With LC-ωPBE-D3(BJ)/SMD//B3LYP-D4, we obtain for the reaction Ge(GeH3)(OH)2-GeH3 + H2O (Ge-Ge cleavage, aqueous, Ge cluster model) (2 further explicit waters, in pure water, direct path with no adduct) (remark: this method missed its lab check) a Gibbs free energy of association of the separated reactants into the reactant complex at 25 °C of 14.0 kJ/mol, a first-step activation free energy measured from the separated reactants (Ge–O formation with Ge–Ge scission and H transfer, 25 °C) of 162.2 kJ/mol, a G_rel of the intermediate after bond scission and attachment of a new group to the center (25 °C, reference: separated reactants) of 147.2 kJ/mol and a G_rel of the product complex (25 °C, reference: infinitely separated reactants) of 7.7 kJ/mol.
Calculations on the band of the O-H stretch of OH bonded to B (one mode per cell) at the reacting site before the step B-O-H* + HfCl4 → B-O-HfCl3* + HCl (earlier: BCl3 binds at O-H and loses Cl as HCl, then H2O replaces the grafted group's Cl with OH, releasing HCl (twice)) on α-cristobalite SiO2(101) with 4.9 single silanols per nm² (1.6 nm² cell) with PBEsol (remark: not checked against measurements; rough, from few k-points) yield an absolute IR intensity A per cell (E ∥ surface, both directions summed) of 52 km/mol.
Calculations on an O atom (bonded to 2 In, 1 Ga and 1 Zn; 3.52 Å from the defect) at an O vacancy holding one H (charge -1; as H on metal; the missing O was bonded to 1 Ga and 3 Zn; nearest metals Zn at 1.6 Å, Zn at 1.8 Å, Ga at 1.9 Å, Zn at 2.0 Å and In at 3.4 Å) in non-crystalline InGaZnO4 with r2SCAN (remark: not checked against measurements; a learned potential made the glass; metals trap two of the electrons, and in HSE06 such forms are almost never as stable as charge +1; without the cell's charged background, about 0.2 eV higher per unit of positive charge; with the core hole its sign may differ) yield an O 1s BE shift (initial state only) vs. mean O BE of the defect-free film of -0.01 eV and an O 1s binding energy shift in the initial-state approximation, relative to the same atom without the defect of -0.12 eV.
Calculations on the reaction Si2H6* → SiH3SiH2* + H* on Ru(0001) precovered with 11.8 F per nm² (1.02 nm² cell) with harmonic transition-state theory on optB88-vdW//rev-vdW-DF2 (remark: the same calculation in rev-vdW-DF2 missed its lab check on clean surfaces' barriers; it may split as it lands; the barrier may be too high, as the path starts above the reactants' lowest state; an earlier saddle may be higher) yield a log10 of the forward rate constant in s⁻¹ at 200 °C of 6.0, a log10 of the forward rate constant in s⁻¹ at 300 °C of 7.4 and a log10 of the forward rate constant in s⁻¹ at 400 °C of 8.4.
With HSE06-D3(BJ)//r2SCAN+rVV10, we obtain for the reaction Ga* + 3 F* + THF(g) → Ga vacancy + GaF3(THF)(g) at a top Ga atom (originally bonded to 5 F) on GaF3(01-12) at its fivefold site (2.01 nm² cell) (remark: not checked against measurements) a ΔE_overall per atom removed of 2.87 eV.
Calculations on the reaction In-O + H2 → In-H + H-O of one molecule with one In-O bond in amorphous In2O3 (at one 2.11 Å bond picked as typical, with the attacked In bonded to 5 O, and the leaving O to 4 In at angles of 99°, 117° and 126° to the bond, at the transition state) with r2SCAN+rVV10 (remark: a learned potential made the glass; other bonds change too; reducing the cations instead may be far more favourable) yield a Bader atomic charge Q of the attacked indium centre of 1.88 e, a partial charge (Bader) on the leaving O of -1.24 e, a net Bader charge on the reacting molecule's attacking H of -0.29 e and an atoms-in-molecules (AIM) net charge of the transferred hydrogen of 0.34 e.
Calculations on a C atom (bonded to N and 3 C; C-N 1.46 Å, C-C 1.53 to 1.54 Å) of intact adsorbed Mo(NtBu)2(NMe2)2 on amorphous Al2O3 with 7.2 OH groups/nm² (coverage 0.45 per nm²) with HSE06 ΔSCF on r2SCAN+rVV10 geometries (remark: not checked against measurements; one small patch, and a learned potential made the glass; the surface is metastable, as it has a lower form; at best metastable, as a reacted form is lower; a bond of the surface opens) yield a core-level C 1s binding-energy shift (relative to C bonded to N and 3 C in gaseous Mo(NtBu)2(NMe2)2) of 0.35 eV.
Calculations on a Ga atom (bonded to 4 O at 1.81 to 1.90 Å) (the 3rd highest in coupling of 3 such) in amorphous multicomponent oxide with In, Ga and Zn cations in a mole ratio of 1:4:1 (defect-free, quenched sample 6) with HSE06 on r2SCAN geometries (remark: such values missed their lab check; a learned potential made the glass; the sign means little, as η is near 1) yield a ⁷¹Ga quadrupolar coupling constant C_Q of -17.2 MHz.
With r2SCAN+rVV10//rev-vdW-DF2, we obtain for BH2OC(CH3)(CHC(CH3)(O))(ads) → BHOC(CH3)(CHC(CH3)(O))(ads) + H(ads) on Ni(111) (remark: the same calculation in rev-vdW-DF2 missed its lab check; a lower, chelated state may have been missed) a reaction barrier measured from the adsorbed reactant of 0.17 eV.
With harmonic transition-state theory on rev-vdW-DF2, we obtain for aluminum-assisted abstraction MoO2Cl2* + Al* → MoO2Cl* + AlCl* on Mo(321) precovered with 5.4 Al per nm² (1.11 nm² cell) (remark: this method missed its lab check on clean surfaces' barriers; it may split as it lands; may be too fast, as any rise to the separated fragments isn't counted) a log10 of the forward rate constant in site⁻¹ s⁻¹ at 200 °C and unit coverages of 8.4, a log10 of the forward rate constant in site⁻¹ s⁻¹ at 300 °C and unit coverages of 9.2 and a log10 of the forward rate constant in site⁻¹ s⁻¹ at 400 °C and unit coverages of 9.7.
With r2SCAN on HSE06 geometries, we obtain for a pair made of F at the O position and Ca at the Ga position (F_O–Ca_Ga) in β-Ga2O3 (charge +1, spin 1/2, on the O site with 3 Ga at a mean 1.91 Å and the Ga site with 6 O at a mean 2.00 Å, about C1 symmetry, nucleus: Ca with 5 O at 2.13 to 2.31 Å and 1 F at 2.24 Å, part of the defect, 2.31 Å from the atom with the most spin) (remark: the isotropic part lacks core polarization) an isotropic ⁴³Ca hyperfine coupling a of 2.75 MHz and an anisotropic ⁴³Ca hyperfine constant b (A∥ = a + 2b) of -0.36 MHz.
With harmonic transition-state theory on rev-vdW-DF2, we obtain for CHCHCHCHCHCCHCH* → CHCHCCHCH* + CHCHCH* on the Al/Cu-terminated η2-CuAl(001) surface, indexed with b < c < a (remark: this method missed its lab check on barriers; the surface itself rearranges) a log10 of the forward rate constant in s⁻¹ at 200 °C of 1.7, a log10 of the forward rate constant in s⁻¹ at 300 °C of 3.7, a log10 of the forward rate constant in s⁻¹ at 400 °C of 5.0 and a log10(k_rev/s⁻¹) at 300 °C, per site at unit coverages of 1.0.
Calculations on interstitial H in non-crystalline In-Sn oxide of metal ratio In:Sn = 5:1 (155-atom sample no. 1) with DD-PBE0 + transition-state theory with r2SCAN prefactors (remark: a learned potential made the glass; the activation energy is too high, to judge by measurements on In-Ga-Zn oxides) yield an Arrhenius activation energy of the defect diffusivity (q = +1, 100–400 °C) of 1.27 eV and a log10 D0 (cm²/s), q = +1, 100–400 °C of -2.2.
Calculations on the aqueous cleavage of the Ge-Ge bond of GeH(GeH3)(OH)-GeH3 (a cluster model of germanium) by HF with H3O⁺ (3 further explicit waters, etchant at 1 mol/L, its parts already together, associative path) with LC-ωPBE-D3(BJ)/SMD//B3LYP-D4 (remark: this method missed its lab check; ωB97M-V's barriers for Ge and SiGe are far above those from measured etch rates) yield a ΔG‡ at 25 °C (maximum rise in G from the reactants or any prior minimum) of 157.7 kJ/mol and a log₁₀(k_TST/s⁻¹) per bond (25 °C, [preassociated etchant] = 1 M) of -14.8.
With r2SCAN on HSE06 geometries, we obtain for a pair made of Zn at the Sn position and Al at the Sn position (Zn_Sn–Al_Sn) in cassiterite (O2Sn) (charge -2, spin 1/2, about Cs symmetry, nucleus: Zn with 5 O at 2.04 to 2.10 Å, part of the defect, 2.35 Å from the atom with the most spin) (remark: the isotropic part lacks core polarization) an isotropic part of the zinc-67 hyperfine coupling of -4.47 MHz and an axial component (A∥ − A_iso)/2 of the ⁶⁷Zn hyperfine tensor of -0.18 MHz.
With r2SCAN ΔSCF on r2SCAN+rVV10 geometries, we obtain for a surface O atom (bonded to 3 La, and to Ti of the adsorbate; 1.0 Å below the adsorbate-free surface's top heavy atom) beside the adsorbed product of the step O-H* + TiCl4 → O-TiCl3* + HCl on hydroxylated (0001) surface of hexagonal La2O3 with 10.0 OH groups per nm² (coverage 0.83 per nm²) (remark: its lab check passed, but had no case like this; one of several forms of this termination; the surface is metastable, as it has a lower form; the substrate's O line converged slowly; the product may have lower forms; a little less sure, as it converged slowly) a ΔBE(O 1s) vs. the substrate peak of 1.44 eV and a ΔBE_final(O 1s) vs. substrate peak of 0.12 eV.
Calculations on a pair made of a missing O atom and Sc at the Hf position (v_O–Sc_Hf) in monoclinic HfO2 (P2_1/c, monoclinic) (in its lowest form at each charge) with HSE06 (remark: not checked against measurements) yield a formation energy change ΔE_form at the VBM for defect charge -1 and a -1.5% hydrostatic change in cell volume of -11 meV, a formation energy change ΔE_form at the VBM for defect charge -1 and a +1.5% hydrostatic change in cell volume of 16 meV, an E_form(ε_biax = -2%) − E_form(ε_biax = 0), (001) plane, q = -1, EF = EV of 57 meV, an E_form(ε_biax = +2%) − E_form(ε_biax = 0), (001) plane, q = -1, EF = EV of -81 meV, a ΔEf (q = -1, EF = E_VBM) at -1% strain under uniaxial stress along [100] of 40 meV and a ΔEf (q = -1, EF = E_VBM) at +1% strain under uniaxial stress along [100] of -43 meV.
Calculations on a substitutional Ba dopant (Ba_Si) in diamond cubic Si (Fd-3m, cubic) with DD-RSH-CAM (remark: not converged with the cell's size; unreliable, as a larger cell changes the relaxation energy greatly) yield a reorganisation energy λ for electron capture by a centre of charge +1 of 0.06 eV.
With DD-PBE0 on HSE06 geometries, we obtain for a pair made of antisite Ga on the As sublattice and C at the As position (Ga_As–C_As) in ZB AsGa (charge 0, spin 1/2, about Cs symmetry, nucleus: Ga with 4 As at 2.45 to 2.46 Å, 6.17 Å from the atom with the most spin, mean of 2 alike) (remark: probably depends on the cell's size; the isotropic part lacks core polarization) a Fermi contact term for ⁶⁹Ga of 14.0 MHz and an axial hyperfine coupling constant b of ⁶⁹Ga (with A∥ = a + 2b) of 5.90 MHz.
With r2SCAN, we obtain for S trapped at a vacancy in Al (Fm-3m) (S next to 9 Al) a Bader charge on S of -1.77 e and a S Bader volume of 22.9 Å³.
With r2SCAN-D4//ωB97X-D3(BJ), we obtain for the gas-phase dissociative ionization e⁻ + Cr(CO)4(N2) → Cr(CO)3(N2) + CO⁺ + 2 e⁻ a 0 K thermochemical threshold energy of 15.63 eV.
With HSE06 on r2SCAN geometries, we obtain for a Zn atom (bonded to 4 O at 1.93 to 1.98 Å) in a-Ga-Zn-O (cation ratio Ga:Zn = 1:2) (defect-free, quenched sample 3) (remark: such values missed their lab check; a learned potential made the glass) a nuclear quadrupole coupling constant C_Q of ⁶⁷Zn of -16.5 MHz.
Calculations on Re on C's site in 3C-SiC (F-43m) (charge +1, 2 unpaired electrons, Re relaxed off the site, no free-carrier scattering) with r2SCAN + T-matrix and Boltzmann transport (remark: this method missed its lab check on dopants that give free carriers; the defect's scattering is probably a little low; leaves out scattering by the defect's spin or reorientation; rough, as it's largely extrapolated to long waves) yield a lattice thermal conductivity at 300 K for a defect concentration of 1 × 10²¹ cm⁻³ of 37.5 W m-1 K-1.
With r2SCAN, we obtain for a pair made of a missing O atom and N at the O position (v_O–N_O) in C-type O3Sc2 (charge -1, C1 symmetry, atom: the defect's N, with 4 Sc as neighbours) a highest single-atom vibrational wavenumber with all other atoms frozen of 642 cm^-1, an Einstein wavenumber along the intermediate principal axis (all other atoms fixed) of 529 cm^-1 and an Einstein wavenumber along the softest principal axis (all other atoms fixed) of 482 cm^-1.
Calculations on SiI2/Si-covered δ-Ni2Si(100) (b < a < c, Ni-terminated, 13.4 Si/nm²) (1.05 nm² cell) with rev-vdW-DF2 (remark: this method missed its lab check on clean surfaces; the surface itself rearranges; a bond is so stretched that an adsorbate may be little more than its pieces; the clean surface was searched harder than the layer) yield a change in adsorption energy relative to the clean surface (positive = weaker binding) of 1.33 eV.
Calculations on He diffusing interstitially in Si2V (P6_222, hexagonal) with RPBE on rescaled r2SCAN geometries (remark: not checked against measurements; reaching this path from the most stable site may cost more) yield an Em along [001] (no ZPE) of 0.08 eV and a migration energy Em along [001] including r2SCAN ZPE of 0.06 eV.
With rev-vdW-DF2, we obtain for MoOBr on a tetragonal MoSi2(110) surface terminated by both Mo and Si atoms (remark: this method missed its lab check) an adsorption energy ΔE_ads (exothermic negative) of -5.53 eV and a ΔE_form (ref. Mo(s), HBr(g), H2O(g), H2(g)) of -2.14 eV.
Calculations on the transition state of the gas-phase ligand exchange Mo(CH2CHCH2)Cp(CO)2 + GeH4 → MoHCp(CO)2 + GeH3CH2CHCH2 (singlet path, step 2 of 2) with ωB97X-D3(BJ) yield an imag. freq. (abs. value) of 220 cm^-1, a d(Mo–Ge) of the additional bond between the reactants of 2.86 angstrom, a Mo–Ge Mayer BO (additional inter-reactant bond) of 0.34 and a Hirshfeld charge of the first reactant fragment of 0.08 e.
With rev-vdW-DF2, we obtain for Nb_3 cluster on the clean GaN(10-10) surface (unreacted with the surface) (remark: the same calculation in r2SCAN+rVV10 missed its lab check; the flat form isn't level) an energy of the heaped or upright form relative to the flat-lying form of 1.27 eV.
Calculations on Ru diffusing interstitially in zinc blende SZn (F-43m, cubic) (path: the lowest for long-range travel, charge 0) with PBEsol (remark: not checked against measurements) yield a lowest eigenvalue of the saddle-point elastic dipole tensor relative to the orientation-averaged ground state (positive for lattice expansion) of 0.6 eV, a middle eigenvalue of ΔP = P_saddle − ⟨P_ground state⟩, with ⟨ ⟩ the average over orientations (positive for lattice expansion) of 4.5 eV and a largest principal value of the saddle-point elastic dipole tensor relative to the orientationally averaged ground-state dipole tensor (positive for lattice expansion) of 7.2 eV.
Calculations on the product complex of the gas-phase protolysis MoHCl3 + H2 → MoH2Cl2 + HCl (triplet) with PBE0-D3(BJ)//ωB97X-D3(BJ) (remark: not checked against measurements) yield a relative enthalpy at 298 K (vs. separated reactants) of 105.6 kJ/mol.
With rev-vdW-DF2, we obtain for subsurface interstitial H under the Si-terminated Mo3Si(110) surface (the most weakly bound atom of an adsorbed layer of 10.3 H atoms/nm² (7 per cell), with the others left on the surface, most stable site up to 2.15 Å deep) a greatest distance moved by a host atom under the combined influence of the cell's H atoms of 0.28 angstrom and a host deformation energy E_def (per cell, all H atoms combined) of 0.90 eV.